First-principles data

revTPSS gives tetragonal Ni3Rh2 (space group #139) an average DOS within approximately ±0.2 eV of the Fermi level of 1.512 states/eV per atom, a spin polarization ratio near the Fermi energy of -28.31 % and a largest local spin magnetic moment μ_spin of 0.757 Bohr magnetons.
LDA+SOC gives YSi2 (space group P6/mmm) (-2% uniaxial strain along [0001]) an average DOS within approximately ±0.2 eV of the Fermi level of 0.584 states/eV per atom and an average Fermi velocity of 6.929 10⁵ m/s.
PBEsol gives rhombohedral ordered Mg0.25Cd0.75S0.5Se0.5 (space group #166) an average DOS within approximately ±0.2 eV of the Fermi level of 0.067 states/eV per atom.
HSE06 gives Cr3Ge (space group Fm-3m) (-0.5% biaxial strain in the (111) plane) an average DOS within approximately ±0.2 eV of the Fermi level of 0.407 states/eV per atom, a spin polarization ratio near the Fermi energy of -99.23 % and a largest local spin magnetic moment μ_spin of 3.139 Bohr magnetons.
LAK gives hcp Al (space group P63/mmc) (+3.6% shear strain between [0001] and [11-20]) an average DOS within approximately ±0.2 eV of the Fermi level of 0.378 states/eV per atom and an average Fermi velocity of 15.02 10⁵ m/s.
r2SCAN-L predicts that rhombohedral WCoY2O6 (space group #148) (non-spin-polarized) has an average DOS within approximately ±0.2 eV of the Fermi level of 0.624 states/eV per atom.
LDA gives monoclinic ordered Sn2Se2.5S0.5 (space group #12) an average DOS within approximately ±0.2 eV of the Fermi level of 0.322 states/eV per atom.
PBEsol gives Hf2Mn3Fe (space group R-3m) (+2.25% biaxial strain in the (10-10) plane) (remark: doubtful: the average over energy may be far from the value at the Fermi level itself, and can even change the other way) an average DOS within approximately ±0.2 eV of the Fermi level of 0.962 states/eV per atom.
HSE06 predicts that IrAgZnGa (space group F-43m) has an average DOS within approximately ±0.2 eV of the Fermi level of 0.309 states/eV per atom and an average Fermi velocity of 10.23 10⁵ m/s.
HSE06 gives rhombohedral MnLaP2 (space group #166) (fixed LaTiP2 cell) an average DOS within approximately ±0.2 eV of the Fermi level of 0.444 states/eV per atom, a spin polarization ratio near the Fermi energy of 73.27 % and a largest local spin magnetic moment μ_spin of 4.084 Bohr magnetons.
GFN1-xTB (tight binding) gives trigonal Mo2TiS2Se4 (space group #156) (remark: doubtful: it relaxed to a cell whose proportions differ from the given one's by over 8%) an average DOS within approximately ±0.2 eV of the Fermi level of 0.541 states/eV per atom.
r²SCAN predicts that orthorhombic Ni3Pt2Fe2 (space group #65) (uniaxial [100] strain of +1%, laterally clamped) has an average DOS within approximately ±0.2 eV of the Fermi level of 0.727 states/eV per atom, a spin polarization ratio near the Fermi energy of -61.75 % and a largest local spin magnetic moment μ_spin of 2.931 Bohr magnetons.